the gas-phase ligand exchange NbI5 + BCl3 → NbClI4 + BCl2I
functional: PW6B95-D3(BJ)//ωB97X-D3(BJ)
remark: not checked against measurements
molar reaction enthalpy ΔrH at T = 298 K: 24.4 kJ mol⁻¹

gas-phase reaction MoH(O)2Cl + H2 → MoH2(O)2 + HCl
functional: CCSD(T)//ωB97X-D3(BJ)
remark: the same calculation in ωB97M-V missed its lab check on transition metals' reaction enthalpies
molar reaction enthalpy ΔrH at T = 298 K: 142.0 kJ mol⁻¹